r2SCAN gives Eu3Pt7B2 (R-3m) a colour coordinate b* of 4.
r²SCAN+U predicts that CeMoF6 (P312) has a number of electrons in occupied 5d states per Ce atom of 0.9, an occupied Ce 5d band centre relative to the VBM of -6.20 eV, a number of electrons in occupied 4f states per Ce atom of 1.2, an occupied Ce 4f band centre relative to the VBM of -0.31 eV, a number of electrons in occupied 4d states per Mo atom of 3.8 and an occupied Mo 4d band centre relative to the VBM of -3.68 eV.
DD-RSH-CAM predicts that V_Ge in InGeSe (R-3m) has an acceptor ionization energy (0/−) of 0.27 eV, a trap depth Ec − Et (0/−) of 0.67 eV, a trap level Et − Ev (−/2−) of 0.53 eV and a trap depth Ec − Et (−/2−) of 0.41 eV.
DD-RSH-CAM predicts that Sb_Al in Ga7AlSb8 (F-43m) (remark: further charges may be stable) has a trap level Et − Ev (2+/+) of 0.43 eV, a trap depth Ec − Et (2+/+) of 0.59 eV, a trap level Et − Ev (+/0) of 0.79 eV and a donor ionization energy (+/0) of 0.24 eV.